Calculated properties

* PdPtAsI, sheet, +2% biaxial strain in its plane: PET-OMAD-S (machine-learned potential) energy relative to the unstrained cell 9.104 meV/atom, mean in-plane stress, positive in tension 2.050 N/m
* ordered HgS₀.₈Te₀.₂ (I4̄m2), under biaxial strain of +3% in the (100) plane: PBEsol energy relative to the unstrained cell 12.14 meV/atom, mean in-plane stress, positive in tension 2.370 GPa